Calculated properties

B19 AuTi martensite, (101) slab, top layer a half layer of Au, then Au and, on the other side, top layer a half layer of Au, then Ti / r²SCAN / mean specific surface energy: 1.95 J/m2 / isotropic part of the mean tensile surface stress: 1.0 N/m
Cu2GeS3 in Imm2, (011) surface, ending in half a plane of Cu over S and Ge and, on the other side, ending in half a plane of Cu over S and Cu / r²SCAN / mean specific surface energy: 0.47 J/m2 / isotropic part of the mean tensile surface stress: -0.4 N/m
O₈Sr₆Ti in Fm-3m, (100) slab, top layer Sr₂TiO₄, then O and, on the other side, top layer O, then Sr₄O₂ / r²SCAN / mean specific surface energy: 0.53 J/m2 / occupied surface-state energy referenced to the valence band top: 0.50 eV / energy of the lowest unoccupied surface state below the CBM: 0.59 eV / isotropic part of the mean tensile surface stress: 1.1 N/m
Ag₅Cu in P4/mmm, (001) slab, top layer Ag, then Ag, Ag, Ag and Cu and, on the other side, top layer Ag, then Cu / r²SCAN / mean specific surface energy: 0.98 J/m2 / isotropic part of the mean tensile surface stress: 1.3 N/m
Au₂CaSi₂ in I4/mmm, (001) slab, top layer Ca, then Si and, on the other side, top layer Si, then 2 Au / r²SCAN / mean specific surface energy: 1.34 J/m2 / isotropic part of the mean tensile surface stress: -0.8 N/m
ErGeTi in P4/nmm, (101) slab, top layer Er, then Er and, on the other side, top layer Ti, then 2 Ge / r²SCAN / mean specific surface energy: 1.78 J/m2 / isotropic part of the mean tensile surface stress: 0.7 N/m
half-Heusler RhSbTi, (111) slab, top layer Sb, then Rh and, on the other side, top layer Ti, then Rh / r²SCAN / mean specific surface energy: 1.82 J/m2 / isotropic part of the mean tensile surface stress: 0.1 N/m
SrMnRhGe2 in I-4m2, (101) surface, ending in Mn over Ge, Ge, Rh, Sr, Mn, Ge, Ge, Rh and Sr and, on the other side, ending in Sr over Rh and Ge / r²SCAN / mean specific surface energy: 1.20 J/m2 / isotropic part of the mean tensile surface stress: 0.6 N/m
Cd₂Hg₂Te₅Zn in I-4m2, (001) slab, top layer a half layer of Hg, then Te and Hg and, on the other side, top layer a half layer of Hg, then Te and Cd / r2SCAN+rVV10 / mean specific surface energy: 0.23 J/m2 / isotropic part of the mean tensile surface stress: 0.3 N/m
Y2Pd5Si2 in P4/mmm, (100) surface, ending in Y2Pd2 over Pd3Si2 and, on the other side, ending in Pd3Si2 over Y2Pd2 / r²SCAN / mean specific surface energy: 1.74 J/m2 / isotropic part of the mean tensile surface stress: 1.6 N/m
Co₂RhSi₂Y in Imma, (010) slab, top layer YRh, then Si and, on the other side, top layer Si, then 2 Co / r²SCAN / mean specific surface energy: 2.20 J/m2 / isotropic part of the mean tensile surface stress: 1.4 N/m
spinel Ni₃O₄, (100) slab, top layer Ni, then Ni₂O₄ and, on the other side, top layer Ni₂O₄, then Ni / r²SCAN / mean specific surface energy: 1.19 J/m2 / isotropic part of the mean tensile surface stress: 1.3 N/m
pyrochlore Lu₂O₇V₂, (110) slab, top layer LuVO₃, then 2 O and, on the other side, top layer 2 O, then LuV / r²SCAN / mean specific surface energy: 1.20 J/m2 / isotropic part of the mean tensile surface stress: 1.8 N/m
Ge₃LaRh in I4mm, (101) slab, top layer a half layer of La, then Ge / r²SCAN / mean specific surface energy: 1.18 J/m2 / isotropic part of the mean tensile surface stress: 1.6 N/m
SrYPd4In2 in P-6m2, (0001) surface, ending in Pd over In and, on the other side, ending in Sr over Pd / r²SCAN / mean specific surface energy: 0.80 J/m2 / isotropic part of the mean tensile surface stress: 0.5 N/m
Sr4Ti4O11 in Amm2, (011) surface, ending in half a plane of O over Sr2Ti2O2 and, on the other side, ending in half a plane of O over O and Sr2Ti2O2 / r²SCAN / mean specific surface energy: 1.16 J/m2 / isotropic part of the mean tensile surface stress: 0.2 N/m